r²SCAN gives the N impurity in a Σ3 [1-10](112) symmetric tilt boundary of FCC Cu (interstitial impurity, 1.6 impurity atoms per nm²) a minimum N-Cu internuclear distance of 1.95 Å, a Bader charge qB of the N impurity of -1.22 e and a normal expansion relative to the clean grain boundary of 0.16 Å.